DFT results

o-HfO$_{2}$ (Pca2₁, polar), (101) film, ε$_{biax}$ = 0%, homogeneous ferroelectric switching, oxygen-crossing path, Pbcm intermediate structure / PBEsol (remark: not checked against measurements) / switching barrier: 175.6 meV per formula unit / spontaneous polarization (half the charge switched along c): 67.7 μC/cm²
wurtzite-structure Al$_{0.75}$Sc$_{0.25}$N with 8.33% of its cation sites occupied by Y, (0001) epitaxial film, biaxial strain of 0%, alloy modelled by one Al$_{32}$Sc$_{12}$Y$_{4}$N$_{48}$ SQS, spatially uniform P reversal passing through hexagonal BN-like layers / r2SCAN+rVV10 (remark: not checked against measurements) / switching barrier: 275.1 meV per formula unit / energy of the reversed state relative to the start, with the dopants left in place: 14.6 meV per formula unit
o-Hf$_{0.5}$Zr$_{0.5}$O$_{2}$ (Pca2₁, polar), (001) thin film, +1% epitaxial strain, one Hf$_{16}$Zr$_{16}$O$_{64}$ SQS supercell, lowest unconstrained path found for ferroelectric switching of 32 f.u. / r2SCAN (remark: not checked against measurements; the path passes a structure below both polar states; the saddle is unconfirmed) / switching barrier: 17.9 meV per formula unit
polar Pca2₁ phase of Hf$_{0.5}$Zr$_{0.5}$O$_{2}$ with 6.25 cat.% Sm and compensating vacancies on 1.56% of O sites, unstressed, a single quasi-random Hf$_{15}$Zr$_{15}$Sm$_{2}$O$_{63}$ supercell, uniform P reversal in which polar and spacer layers trade places / HSE06 on r2SCAN+rVV10 geometries (remark: not checked against measurements) / switching barrier: 46.4 meV per formula unit
wurtzite-structure AlN with 33.3% of its cation sites occupied by Sc, (0001) epitaxial film, biaxial strain of +3%, alloy modelled by one Al$_{32}$Sc$_{16}$N$_{48}$ SQS, spatially uniform P reversal passing through hexagonal BN-like layers / HSE06 on r2SCAN+rVV10 geometries (remark: not checked against measurements) / switching barrier: 65.4 meV per formula unit
polar orthorhombic (Pca21) HfO2 with uncompensated vacancies on 1.56% of the O sites, stress-free, Hf32O63 cell, uniform polarization reversal through the tetragonal structure / PBEsol (remark: not checked against measurements) / switching barrier: 78.2 meV per formula unit / energy of the reversed state relative to the start, with the dopants left in place: 0.0 meV per formula unit / spontaneous polarization (half the charge switched along c): 55.1 μC/cm²
polar orthorhombic (Pca21) HfO2 with In on 6.25% of the cation sites and compensating vacancies on 1.56% of the O sites, stress-free, one quasi-random Hf30In2O63 cell, uniform polarization reversal with oxygen crossing the cation planes, through Pbcm / PBEsol (remark: not checked against measurements) / switching barrier: 178.7 meV per formula unit / energy of the reversed state relative to the start, with the dopants left in place: 11.7 meV per formula unit / spontaneous polarization (half the charge switched along c): 68.0 μC/cm²
ZrO$_{2}$ (Pca2₁) doped with Ti at 25% of the cation sublattice, stress-free, single Zr$_{24}$Ti$_{8}$O$_{64}$ special quasirandom structure, collective polarization reversal through the Pbcm intermediate with oxygen crossing the cation planes / HSE06 on r2SCAN+rVV10 geometries (remark: not checked against measurements) / switching barrier: 136.4 meV per formula unit
polar orthorhombic (Pca21) Hf0.5Zr0.5O2 with Gd on 6.25% of the cation sites and compensating vacancies on 1.56% of the O sites, (001) film at -3% biaxial strain, one quasi-random Hf15Zr15Gd2O63 cell, lowest unconstrained path found for polarization reversal in 32 formula units / r2SCAN (remark: not checked against measurements; the path passes a structure below both polar states) / switching barrier: 23.9 meV per formula unit
wurtzite-structure GaN with 33.3% of its cation sites occupied by Sc, 0 GPa, one Ga$_{32}$Sc$_{16}$N$_{48}$ quasirandom supercell, spatially uniform +P to −P switching through P6_3/mmc / PBEsol (remark: not checked against measurements) / switching barrier: 181.5 meV per formula unit / energy of the reversed state relative to the start, with the dopants left in place: 0.5 meV per formula unit
polar orthorhombic HfO$_{2}$ whose cation sites are 6.25% Gd and 3.12% Ce, with 1.56% of the O sites vacant to compensate, cell relaxed to zero stress, single Hf$_{29}$Gd$_{2}$CeO$_{63}$ SQS, lowest-energy polarization inversion path found with no imposed uniformity, 32 f.u. / LDA (remark: not checked against measurements) / switching barrier: 47.1 meV per formula unit
wurtzite-structure GaN with 41.7% of its cation sites occupied by Sc, (0001) thin film, -1% epitaxial strain, one Ga$_{28}$Sc$_{20}$N$_{48}$ SQS supercell, lowest unconstrained path found for ferroelectric switching of 48 f.u. / HSE06 on r2SCAN+rVV10 geometries (remark: not checked against measurements) / switching barrier: 74.3 meV per formula unit
HfO$_{2}$ (Pca2₁) doped with Ti at 6.25% of the cation sublattice, (111) thin film, +1% epitaxial strain, one Hf$_{30}$Ti$_{2}$O$_{64}$ SQS supercell, lowest unconstrained path found for ferroelectric switching of 32 f.u. / r2SCAN (remark: not checked against measurements) / switching barrier: 32.8 meV per formula unit
Hf$_{0.5}$Zr$_{0.5}$O$_{2}$ (Pca2₁) doped with Ge at 6.25% of the cation sublattice, (001) film with ε$_{xx}$ = ε$_{yy}$ = -1% in the film plane, one Hf$_{15}$Zr$_{15}$Ge$_{2}$O$_{64}$ SQS supercell, homogeneous reversal via space group Pbcm, O atoms traversing the cation planes / r2SCAN+rVV10 (remark: not checked against measurements) / switching barrier: 151.0 meV per formula unit / energy of the reversed state relative to the start, with the dopants left in place: 1.6 meV per formula unit / spontaneous polarization (half the charge switched along c): 75.5 μC/cm²
polar Pca2₁ phase of HfO$_{2}$ with 6.25 cat.% Al and compensating vacancies on 1.56% of O sites, (111) film, -2% biaxial strain, Hf$_{30}$Al$_{2}$O$_{63}$ SQS cell, homogeneous polarization switching via the tetragonal phase / HSE06 on r2SCAN+rVV10 geometries (remark: not checked against measurements; the polar phase is strongly distorted; the tetragonal structure is distorted) / switching barrier: 40.4 meV per formula unit
polar Pca2₁ phase of ZrO$_{2}$ with 3.12 cat.% Ca and compensating vacancies on 1.56% of O sites, unstressed, a single quasi-random Zr$_{31}$CaO$_{63}$ supercell, uniform P reversal in which polar and spacer layers trade places / PBEsol (remark: not checked against measurements) / switching barrier: 40.1 meV per formula unit / energy of the reversed state relative to the start, with the dopants left in place: 18.5 meV per formula unit / spontaneous polarization (half the charge switched along c): 49.6 μC/cm²
polar Pca2₁ phase of ZrO$_{2}$ with 6.25 cat.% Gd and compensating vacancies on 1.56% of O sites, Zr$_{30}$Gd$_{2}$O$_{63}$ SQS (one configuration), (001) film strained biaxially by -1%, collective polarization reversal with role reversal of polar and spacer layers / HSE06 on r2SCAN+rVV10 geometries (remark: not checked against measurements) / switching barrier: 22.7 meV per formula unit
wurtzite-structure GaN with 8.33% of its cation sites occupied by Y, (0001) thin film, 0% epitaxial strain, one Ga$_{44}$Y$_{4}$N$_{48}$ SQS supercell, lowest unconstrained path found for ferroelectric switching of 48 f.u. / PBEsol (remark: not checked against measurements) / switching barrier: 95.8 meV per formula unit
polar orthorhombic ZrO$_{2}$ whose cation sites are 12.5% Gd and 6.25% Ti, with 3.12% of the O sites vacant to compensate, cell relaxed to zero stress, single Zr$_{26}$Gd$_{4}$Ti$_{2}$O$_{62}$ SQS, lowest-energy polarization inversion path found with no imposed uniformity, 32 f.u. / PBEsol (remark: not checked against measurements; the polar phase is strongly distorted) / switching barrier: 67.6 meV per formula unit
polar orthorhombic (Pca21) ZrO2 with Si on 6.25% of the cation sites and uncompensated vacancies on 1.56% of the O sites, stress-free, one quasi-random Zr30Si2O63 cell, uniform polarization reversal with the polar and spacer layers swapping roles / r2SCAN (remark: not checked against measurements) / switching barrier: 30.1 meV per formula unit / energy of the reversed state relative to the start, with the dopants left in place: 23.9 meV per formula unit / spontaneous polarization (half the charge switched along c): 39.7 μC/cm²
polar orthorhombic (Pca2_1) Hf$_{0.5}$Zr$_{0.5}$O$_{2}$, Y on 6.25% of cation sites, compensating O vacancies on 1.56% of O sites, uncompensated O vacancies on 3.12% of O sites, unstressed, a single quasi-random Hf$_{15}$Zr$_{15}$Y$_{2}$O$_{61}$ supercell, uniform P reversal in which polar and spacer layers trade places / LDA (remark: not checked against measurements; the saddle didn't fully converge; an electronic state is unsure) / switching barrier: 34.5 meV per formula unit
Pca2₁ ZrO$_{2}$ with 12.5% Ta on cation sites and 6.25% N on anion sites, cell relaxed to zero stress, single Zr$_{28}$Ta$_{4}$O$_{60}$N$_{4}$ SQS, lowest-energy polarization inversion path found with no imposed uniformity, 32 f.u. / r2SCAN (remark: not checked against measurements) / switching barrier: 38.7 meV per formula unit
wurtzite Al$_{0.75}$Sc$_{0.25}$N doped with Ge (6.25% of cation sites), charge-compensated by cation vacancies (2.08% of cation sites), cell relaxed to zero stress, single Al$_{32}$Sc$_{12}$Ge$_{3}$N$_{48}$ SQS, lowest-energy polarization inversion path found with no imposed uniformity, 48 f.u. / HSE06 on r2SCAN+rVV10 geometries (remark: not checked against measurements) / switching barrier: 71.7 meV per formula unit
wurtzite-structure AlN with 2.08% of its cation sites occupied by B, cell relaxed to zero stress, single Al$_{47}$BN$_{48}$ SQS, lowest-energy polarization inversion path found with no imposed uniformity, 48 f.u. / PBEsol (remark: not checked against measurements) / switching barrier: 87.4 meV per formula unit